DFT results

4H-SiC, Zn at the Si position, on the 2b site with 4 C neighbours at a mean 1.89 Å | r2SCAN with HSE06 band edges (remark: a further charge may be stable) | most positive thermodynamically stable charge state 0.00 e | minimum stable charge q_min -2 e
zinc-blende InAs, Co at the In position | r2SCAN+rVV10 with HSE06 band edges (remark: a further charge may be stable; this method missed its lab check) | most positive thermodynamically stable charge state 0.00 e | minimum stable charge q_min -1 e
α-Si3N4, H at an interstitial site | r2SCAN with HSE06 band edges (remark: a lower state may be missing) | most positive thermodynamically stable charge state 1 e | minimum stable charge q_min -1 e
WO3 (No. 14), Ge at the W position | HSE06 (remark: a further charge may be stable) | most positive thermodynamically stable charge state 3 e
zinc-blende Ge0.5Si0.5, Sr at the Ge position | HSE06 (remark: a further charge may be stable) | most positive thermodynamically stable charge state 0.00 e
cubic SrTiO3, Hf at the Sr position | DD-RSH-CAM (remark: a further charge may be stable) | most positive thermodynamically stable charge state 2 e | minimum stable charge q_min 0.00 e
In3AlAs4 (P-43m), Fe on Al's site, an ordered alloy | r2SCAN+rVV10 with HSE06 band edges (remark: this method missed its lab check) | most positive thermodynamically stable charge state 0.00 e | minimum stable charge q_min -1 e
Ge4Se3S (P-1), B on S's site, an ordered alloy | DD-RSH-CAM | most positive thermodynamically stable charge state 1 e | minimum stable charge q_min -3 e
rutile GeO2 (No. 136), Mg at the Ge position | HSE06 (remark: a further charge may be stable) | most positive thermodynamically stable charge state 0.00 e | minimum stable charge q_min -2 e
zinc-blende ZnSe, Fe at an interstitial site | r2SCAN with HSE06 band edges (remark: a lower state may be missing; a further charge may be stable) | most positive thermodynamically stable charge state 2 e | minimum stable charge q_min 0.00 e
zinc-blende InP (No. 216), Zn at the In position | DD-RSH-CAM (remark: this method missed its lab check) | most positive thermodynamically stable charge state 0.00 e | minimum stable charge q_min -1 e
Se-site C in free-standing 1T-ZrSe2 single layer | HSE06 | maximum stable defect charge q_max 2 e | most negative thermodynamically stable charge -2 e